Calculated properties

According to r²SCAN, Cu2ZnGeTe4 in I-4 has a transmittance of daylight through a film 200 nm thick of 1 %, a plasmonic quality −ε1/ε2 at 555 nm of 0.00, a reflectance at 555 nm of 30 % and a contrast of the reflectance between polarisations at 555 nm of 4 points.
At the r2SCAN+rVV10 level, half-Heusler ScPtBi shows a transmittance of daylight through a film 200 nm thick of 0.00 %, a plasmonic quality −ε1/ε2 at 555 nm of 0.00, a reflectance at 555 nm of 49 % and a contrast of the reflectance between polarisations at 555 nm of 0 points.